DFT results

Compound; System; Functional; Remark; Result
HfO2(-111) (monoclinic, clean surface); "surface Hf atom (bonded to 6 O, and to O of the adsorbate; 1.4 Å below the adsorbate-free surface's top heavy atom; one of 2 alike) beside reacted CF3COOH (split into C2F3O2 (on Hf) and H (on O)), adsorbed at an areal density of 0.76/nm²"; PBEsol ΔSCF on r2SCAN+rVV10 geometries; "its lab check passed, but had no case like this; its calibration, in a metal, may not carry over; other products may be lower; less sure for a transition metal in a compound"; core-level Hf 4f7/2 binding energy (from the vacuum level of the adsorbate-free surface, calibrated to one measured line) 21.26 eV
amorphous In-Ga-Zn oxide (In:Ga:Zn = 3:1:1); O atom (bonded to 2 In and 1 Ga at 1.86 to 2.24 Å), defect-free, quenched sample 6; LAK on r2SCAN geometries; "such values missed their lab check; a learned potential made the glass"; quadrupole coupling C_Q of ¹⁷O 2.39 MHz
added Cu atom in organosilicate glass (SiCOH), methyl-to-silicon ratio 2:3; total charge 0, sample mean over the set of cells; PBEsol on r2SCAN geometries; "not checked against measurements; the glass is a bond-switching model; charge or spin leaves the guest in some cells; a lower path may be missing"; barrier to migrate 10 Å from its lowest site 1.04 eV
rutile (titania); Rh incorporated on the Ti sublattice (RhTi), charge +1, spin 1, about Cs symmetry, nucleus: O with 1 Rh at 1.96 Å and 2 Ti at 1.96 to 2.00 Å, 1.96 Å from the atom with the most spin, mean of 4 alike; PBEsol on HSE06 geometries; -; "isotropic ¹⁷O hyperfine coupling a -2.42 MHz; axial ¹⁷O hyperfine coupling b (A∥ = a + 2b) -7.82 MHz; quadrupole coupling eQVzz/h of ¹⁷O -4.66 MHz; net spin on the atom (in its Voronoi cell) 0.095 electrons"